Simulation summary

When K2CdGeSe2S2 (C2) is calculated with SCAN (remark: doubtful: it includes the strain energy of another functional's geometry), the mixing enthalpy with respect to I-42m K2CdGeSe4 and I-42m K2CdGeS4 is 5.481 meV per atom. When monoclinic Cd1 Ge1 K2 S1 Se3 (#8) is calculated with PBEsol+D3(BJ) (remark: doubtful: it includes the strain energy of another functional's geometry), the mixing enthalpy with respect to I-42m K2CdGeSe4 and I-42m K2CdGeS4 is 3.724 meV per atom.